DFT results

La2Ni3AuAs4 in P-4m2, neutral H interstitial, 30-atom cell, from the pure elements by AM05 (remark: doubtful: it includes the strain energy of another functional's geometry) => formation enthalpy 0.24 eV
tetragonal SnAs in I4mm, neutral arsenic vacancy defect, Sn-rich limit, 32-atom supercell by MACE-MPA-0 (machine-learned potential) => formation enthalpy 0.59 eV
monoclinic In7GaAsSb7 in Cm, neutral antisite arsenic on the indium sublattice (site 7 of 7), 48-atom cell, μ_i = μ_i(pure element) by MACE-MPA-0 (machine-learned potential) => formation enthalpy 0.98 eV
Ti2Nb3CN4 in P-6m2, neutral C interstitial, 40-atom cell, from the pure elements by PET-OMAD-S (machine-learned potential) => formation enthalpy -1.51 eV
NaIn2GaI4 in P2/m, neutral Na-on-Ga antisite, 32-atom cell, from the pure elements by vdW-DF-C09 (remark: doubtful: it includes the strain energy of another functional's geometry) => formation enthalpy -1.86 eV
tetragonal TaIr2Cu in I4/mmm, neutral antisite tantalum on the copper sublattice, 32-atom cell, μ_i = μ_i(pure element) by MACE-MPA-0 (machine-learned potential) => formation enthalpy -0.85 eV
orthorhombic Ba3PtAs4 in Immm, neutral helium in an interstitial position, 40-atom cell, μ_i = μ_i(pure element) by mBEEF (remark: doubtful: it includes the strain energy of another functional's geometry) => formation enthalpy 0.30 eV
Ti3Al3Si2C4 in P-3m1, neutral Al-on-Si antisite, 48-atom cell, from the pure elements by MACE-MPA-0 (machine-learned potential) => formation enthalpy -0.06 eV